With DFT (r2SCAN), we obtain for an O vacancy with added H near the interface of amorphous HfO2 on amorphous Al2O3 (5.0 Å into the amorphous Al2O3 from interface 1) (remark: one site in one model; the passivant doesn't stay bonded at the defect; includes a wider rearrangement of the stack; an unsure charge correction; its depth differs with its charge; the same calculation in HSE06 missed its lab check) a +3/+1 CTL referenced to the VBM of amorphous HfO2 of 2.40 eV.
Calculations on an O atom (bonded to 4 In and 1 Zn at 2.14 to 2.51 Å) in amorphous In-Ga-Zn-O (In:Ga:Zn = 5:1:3) (quenched sample no. 6, free of defects) with r2SCAN with semicore states (remark: such values missed their lab check; a learned potential made the glass) yield a ¹⁷O quadrupolar coupling constant C_Q of 3.16 MHz.